{"formula": "trigonal Sn2ZnPt", "sg": "P-3m1, no. 164", "xc": "PBE", "B0 [GPa]": 72}